rev-vdW-DF2 run on acetylacetonate (acac) adlayer on Ir(211), 1.09 nm² cell, acac: acetylacetonate finished: work function at a coverage of 0.9 per nm² = 4.44 eV, layer-averaged Bader charge of the adsorbates at a surface density of 0.9 nm⁻² = -0.51 e, work function at a coverage of 1.8 per nm² = 3.86 eV, layer-averaged Bader charge of the adsorbates at a surface density of 1.8 nm⁻² = -0.57 e, work function at a coverage of 2.7 per nm² = 4.12 eV, layer-averaged Bader charge of the adsorbates at a surface density of 2.7 nm⁻² = -0.50 e
DD-PBE0 run on one added water molecule (whole or as two hydroxyls) in amorphous InGaZnO4, at a site beside a void where it rests at charge 0 as two hydroxyls, with O bonded to Zn at 2.03 Å, Zn at 2.20 Å, In at 2.29 Å, and O bonded to In at 2.18 Å, In at 2.19 Å (remark: a learned potential made the glass; not checked against measurements, and a related check on crystals missed; one site in one model) finished: energy change on splitting the molecule into two hydroxyl groups = -0.38 eV
PBEsol ΔSCF on r2SCAN+rVV10 geometries run on AlN(0001) with 0.75 ML NH₂ and 0.25 ML NH₃ together capping every top Al atom, Al atom (bonded to 3 C, and to N of the surface) of intact adsorbed AlMe3, coverage 1.00 per nm² (remark: its lab check passed, but had no case like this; the slab has an unscreened polarization field; the slab's own field lowers the top's lines by roughly 0.55 eV against the substrate's; its calibration, in a metal, may not carry over) finished: aluminum 2p3/2 ionisation energy referred to the adsorbate-free surface's vacuum level after calibration against a single measured line = 76.22 eV
PBE0-D3(BJ)//ωB97X-D3(BJ) run on gaseous SeBr, name: selenium monobromide (remark: not checked against measurements) finished: vertical ionization potential = 9.13 eV, adiabatic ionization energy = 9.06 eV, vertical electron affinity = 2.25 eV, adiabatic electron affinity = 2.35 eV, vertical detachment energy of the anion = 2.44 eV
transition-state theory on r2SCAN+rVV10 run on clean Pt(111) surface, reaction hexyne → C6H9* + H* (by C-H scission; hexyne = 3-hexyne), 1.07 nm² cell, gas at 10 Pa (remark: this method missed its lab check on sticking probabilities; assumes that the H is carried off; its electronic state is in doubt) finished: log10 of the net rate per site in s⁻¹ at 150 °C, ignoring competing reactions = 4.0, log10 of the net rate per site in s⁻¹ at 250 °C, ignoring competing reactions = 4.4, log10 of the net rate per site in s⁻¹ at 350 °C, ignoring competing reactions = 4.4, log10 of the net rate per site in s⁻¹ at 450 °C, ignoring competing reactions = 4.3
scalar-relativistic CCSD(T) run on isolated neutral Sr–W diatomic system, lowest electronic state found, relative to the separate atoms (remark: not checked against measurements; lacks spin-orbit coupling, which matters here; less sure, as one determinant describes the pair poorly) finished: interaction energy at a separation of 2.2 Å = 1.481 eV
PBEsol on rescaled r2SCAN geometries run on NiSi₂ (nickel disilicide) (Fm3̄m), unsupported (111) film with a thickness of 4.04 nm, made, 39 atomic layers, both faces Si-terminated and cut 0.78 Å above the next Ni layer, 300 K, current along [10-1] (remark: not checked against measurements) finished: ballistic conductance per width G/W at -0.2 eV relative to the Fermi level = 22.3 G₀/nm, ballistic conductance per width G/W at -0.1 eV relative to the Fermi level = 24.0 G₀/nm, ballistic conductance per width G/W at +0.1 eV relative to the Fermi level = 28.2 G₀/nm, ballistic conductance per width G/W at +0.2 eV relative to the Fermi level = 29.9 G₀/nm
r2SCAN + Boltzmann transport with a constant mean free path run on Cu₂Lu (Imma), r2SCAN structure, axes a < b < c (remark: this method missed its lab check; the bands' parts of the mean Hall coefficient nearly cancel, so unequal scattering could change even its sign) finished: ordinary low-field Hall coefficient RH for B ∥ a at 295 K (negative for electrons) = -0.825 ×10⁻¹⁰ m³/C, ordinary low-field Hall coefficient RH for B ∥ b at 295 K (negative for electrons) = 0.870 ×10⁻¹⁰ m³/C, low-field ordinary Hall coefficient RH at 295 K for B ∥ c = 1.39 ×10⁻¹⁰ m³/C, ordinary Hall effect (OHE) coefficient averaged over orientations at 295 K (weak field, negative for electrons) = 0.479 ×10⁻¹⁰ m³/C
DFT (r2SCAN) run on Hf₀.₅Zr₀.₅O₂ in the tetragonal P42/nmc phase, clamped to the polar phase's (001) plane at +1% biaxial strain, in its own lowest orientation, one quasi-random Hf16Zr16O64 cell (remark: the same calculation in r2SCAN+rVV10 missed its lab check) finished: energy relative to the polar o-phase (Pca2_1) film = 60.7 meV per formula unit
a collision-limit estimate on PBE0-D3(BJ) run on the gas-phase reaction [ScPh3]2 → 2 ScPh3 (remark: not checked against measurements) finished: upper limit of log10 k∞ (k∞ in s⁻¹) at 200 °C = -9.1, upper limit of log10 k∞ (k∞ in s⁻¹) at 300 °C = -3.9, upper limit of log10 k∞ (k∞ in s⁻¹) at 400 °C = -0.2
rev-vdW-DF2 run on CH₃C(CH)O* on Ni(111) (remark: this method missed its lab check) finished: ΔEf (vs. CH₄(g), H₂O(g), H₂(g)) = 2.68 eV
B3LYP-D4/C-PCM with no outer waters run on water-solvated [Ce(OH)₄(H₂O)₂] complex, distorted octahedral, singlet finished: Ce–O distance to the hydroxido ligand = 2.182 Å, shortest Ce–OH2 bond length = 2.611 Å, longest Ce–water bond distance = 2.617 Å
r2SCAN+rVV10//rev-vdW-DF2 run on reaction Ti(N(CH3)2)2Cp(NH)* → Ti(N(CH3)2)2(Cp)* + NH* on N/Ti-terminated TiN(100) (remark: this method puts whole depositions too far uphill) finished: ΔEr (each adsorbed species calculated separately) = 0.84 eV
RPBE//r2SCAN+rVV10 run on fluorinated bixbyite In₂O₃(111) slab with a bridging F surface density of 3.4 nm⁻², etch step HCl(g) → Cl (on 3 In) + H (on 1 O) (HCl splitting its H-Cl bond, starting over In and O), 1.78 nm² cell (remark: not checked against measurements) finished: reactant adsorption energy (negative if bound) = -0.04 eV, reaction energy from separated reactants to product = -0.94 eV
HSE06 ΔSCF on r2SCAN geometries run on α-Al2O3 (R-3c), Ga on Al's site next to interstitial H, charge +1, atom: Al with 6 O at 1.78 to 2.17 Å, 2.1 Å from the defect (remark: such values missed their lab check, which had only other elements) finished: Al 2p core-electron binding energy shift (ΔCEBE) relative to the pristine lattice = 0.68 eV
PBEsol at r2SCAN's lattice run on β-Si3N4 (P63/m), C on N's site next to interstitial H, charge 0, Cs symmetry, local vibrational mode: the highest of 2, mainly a stretch of C-H finished: wave number within the harmonic approximation = 2850 1/cm
r2SCAN+rVV10 run on a-HfO₂ with a surface OH coverage of 6.7 per nm², reaction O-H* + HfCl4 → O-HfCl3* + HCl at a full inhibitor layer of ethanol (bound by EtOH + OH* → C2H5O* + H2O; 5.9 per nm²), 1.19 nm² cell (remark: not checked against measurements; one patch of a glass that a learned potential made) finished: ETS relative to the separated reactants = 0.78 eV, energy barrier with respect to the adsorbed state = 1.33 eV, ETS(inhibited) − ETS(uninhibited), each at its best site = 2.42 eV, reaction energy from the separated reactants to the adsorbed products = -0.65 eV, reaction energy from the separated reactants to the separated products = 0.03 eV
DFT (r2SCAN) run on Pb₂P₃O₁₀ (Cm), r2SCAN structure, axes c < a < b finished: mean Fermi velocity vF = 1.89 ×10⁵ m/s
PBE0-D3(BJ)/SMD//B3LYP-D4 run on Si–O bond cleavage in Si(OH)F₂-OSiH₃ (SiO₂ cluster model) by HF₂⁻ and NH₄⁺ in aqueous solution, 3 further explicit waters, etchant at 1 mol/L, its parts already together, associative path (remark: this method missed its lab check; the change with temperature is unreliable) finished: log₁₀(k_TST/s⁻¹) per bond (80 °C, [preassociated etchant] = 1 M) = 4.8
ωB97M-V//ωB97X-D3(BJ) run on dissociative ionization of gaseous CF₃COF to CF₃⁺ + FCO + 2e⁻ by electron impact, parent molecule: trifluoroacetyl fluoride finished: thermochemical reaction threshold ΔE(0 K) = 12.82 eV
transition-state theory on PBE0-D3(BJ) run on gas-phase reaction Zr(MeCp)(OtBu)3 → Zr(MeCp)(OH)(OtBu)2 + Me2C=CH2 (remark: not checked against measurements) finished: decadic logarithm of k∞ in s⁻¹ at a temperature of 200 °C = -13.9, decadic logarithm of k∞ in s⁻¹ at a temperature of 300 °C = -9.2, decadic logarithm of k∞ in s⁻¹ at a temperature of 400 °C = -5.8
ωB97M-V/C-PCM//B3LYP-D4 run on the aqueous cleavage of the Si-N bond of Si(OH)3-NH2 (a cluster model of silicon nitride) by water, 6 further explicit waters, in pure water, associative path (remark: this method missed its lab check; the change with temperature is unreliable; ωB97M-V's Si-N barriers are far below those from measured etch rates) finished: common logarithm of the transition-state theory (TST) rate per bond per second in pure water at 80 °C = 3.5, common logarithm of the transition-state theory (TST) rate per bond per second in pure water at 160 °C = 3.3
B3LYP-D4/C-PCM with no outer waters run on [TiO(C₂H₂O₄)(H₂O)₄]²⁺ dissolved in water, distorted octahedral, singlet, ligand bound by 1 carboxyl O, protonated at carboxyl O ×2; ligand, in any protonation state: oxalate finished: O–H distance for the bond involving the most positive hydrogen atom = 0.973 Å, vibrational ZPE = 401.2 kJ mol⁻¹, ligancy of Ti = 6
transition-state theory on optB88-vdW//r2SCAN+rVV10 run on clean Ru(0001) surface, reaction Hf(NMe2)4 → C8H23HfN4* + H* (by C-H scission; Hf(NMe2)4 = tetrakis(dimethylamido)hafnium) at a full inhibitor layer of butanal (bound by butanal → C4H7O* + ½ H2; 3.8 per nm²), 1.57 nm² cell, gas at 10 Pa (remark: not checked against measurements; with estimated vibrations) finished: kB T² d ln k/dT for the reaction from the adsorbed state at 250 °C = 1.15 eV, decadic logarithm of the rate coefficient in s⁻¹ for reaction out of the adsorbed state at 250 °C = -2.5, log10 of the probability of reaction per gas-surface collision at 250 °C = -13.6
r2SCAN ΔSCF on r2SCAN+rVV10 geometries run on clean (110) surface of RuAl, surface Ru atom (bonded to 6 Al and 4 Ru, and to Cl of the adsorbate; level with the adsorbate-free surface's top heavy atom; one of 2 alike) beside reacted InCl3 (split into ClIn (on Ru) and 2 × Cl (on Al and Ru)), coverage 1.00 per nm² (remark: its lab check passed, but had no case like this; its calibration, in a metal, may not carry over; other products may be lower) finished: Ru 3d5/2 BE (vs. EF, one-point calibration to experiment) = 278.66 eV
DFT (r2SCAN) run on amorphous In-Zn-O with In:Zn = 5:1, O atom (bonded to 3 In; 2.98 Å from the defect) at interstitial H (charge +1; as a hydroxyl; nearest metals In at 2.5 Å, In at 2.7 Å, In at 2.8 Å, In at 2.8 Å and In at 2.9 Å) (remark: not checked against measurements; a learned potential made the glass; without the cell's charged background, about 0.2 eV higher per unit of positive charge; with the core hole its sign may differ) finished: initial-state O 1s core-level binding energy shift relative to the O average in the defect-free film = -0.41 eV, O 1s binding energy shift in the initial-state approximation, relative to the same atom without the defect = -0.17 eV
PBE0-D3(BJ)/SMD//B3LYP-D4 run on the aqueous oxidation of the Si-H bond of Si(SiH3)2F-H (a cluster model of silicon) by H2O2, 3 further explicit waters, etchant at 1 mol/L, multistep oxidation (remark: this method missed its lab check; in ωB97M-V/SMD it lies below a neighboring minimum, so is no barrier from that side) finished: G_rel of the Si–O bond-forming, H-transfer transition state TS1 (25 °C, zero at separated reactants) = 33.7 kJ mol⁻¹
DFT-PBEsol run on interstitial F at the Σ3 (112)[1-10] symmetric tilt grain boundary in CsCl-type NiAl, one solute atom per 0.80 nm² (remark: not checked against measurements) finished: Δ(2γ_int) per solute atom in the Rice-Wang model, solute at its most stable site on either fracture surface (negative = embrittling) = -3.76 eV
RPBE ΔSCF on r2SCAN+rVV10 geometries run on clean Mo(110) surface, N atom (in C2H6N; bonded to 2 C, and to 2 Mo of the surface) of the adsorbed product of the step SiMe3* → SiMe2* + Me* (earlier: SiMe3(NMe2) dissociates at its bond to NMe2), coverage 0.89 per nm² (remark: not checked against measurements; the product may have lower forms) finished: N 1s core-level shift vs. N bound to 2 C and Si in gas-phase DMATMS after adding the work function of the adsorbate-free surface = -0.75 eV
scalar-relativistic PBE0 run on isolated neutral Ar–I diatomic system, lowest electronic state found, spin-unrestricted (remark: unlike r2SCAN's) finished: excess of α over β electrons at an interatomic distance of 0.25 Å = 3
TASK on r2SCAN geometries run on ZnO (P63mc) with Lu on 6.25% of the Zn sites (2.6×10²¹ cm⁻³), periodic array of neutral dopants, at the undoped r2SCAN lattice, no spin-orbit coupling (remark: not checked against measurements) finished: Fermi energy measured from the bottom of the conduction band in the dopant-free host with as many added electrons and a uniform neutralizing background = 1.741 eV
r2SCAN + a Boltzmann size-effect model run on LaPt (Cmcm), (101) top surface, current in that plane and perpendicular to [10-1], single crystal with fully diffuse surfaces (remark: not checked against measurements; its bulk resistivity comes from a calculation that missed its lab check) finished: electrical resistivity as a 5 nm thin film at 295 K = 43.2 micro-ohm cm, electrical resistivity as a 10 nm thin film at 295 K = 33.7 micro-ohm cm, electrical resistivity as a 20 nm thin film at 295 K = 29.0 micro-ohm cm